{"compound": "intermetallic BaMg3Pt2", "space_group": "C2/m", "method": "r2SCAN", "electric field gradient V_zz at Ba [×10²¹ V/m²]": -5.59, "asymmetry parameter of the electric field gradient at Ba": 0.47, "Ba quadrupolar coupling magnitude [MHz]": 31.9, "highest NQR transition frequency for Ba [MHz]": 16.5}